{"formula": "Sb4Sn7Ge", "sg": "P2", "xc": "PET-OMAD-S (machine-learned potential)", "remark": "doubtful: the cell and its end members may not have kept one structure", "energy of mixing from SbSn2 and SbGe2 in the P2 structure [meV/atom]": 3.361}
{"formula": "Sb4Sn3Ge5", "sg": "P2", "xc": "PBEsol", "remark": "doubtful: the cell and its end members may not have kept one structure", "energy of mixing from SbSn2 and SbGe2 in the P2 structure [meV/atom]": 12.46}